First-principles data

| Formula | Space group | Case | Functional | Remark | Total energy minus that of the R3 configuration in which 100% of pairs are unlike [meV/atom] |
|---|---|---|---|---|---|
| Li2TaNbO6 | #146 | R3 ordering, 23% unlike pairs | GGA-PBE | doubtful: it includes the strain energy of another functional's geometry | 145.6 |